Computed values

Cs2Cu3VF12 (Cm) / r2SCAN+U / average QTAIM charge of Cs 0.95 e / average QTAIM charge of Cu 1.45 e / average QTAIM charge of V 2.44 e / average QTAIM charge of F -0.72 e
BiSbSeBr (R-3m) / r2SCAN+rVV10 / average QTAIM charge of Bi 1.21 e / average QTAIM charge of Sb 0.04 e / average QTAIM charge of Se -0.68 e / average QTAIM charge of Br -0.57 e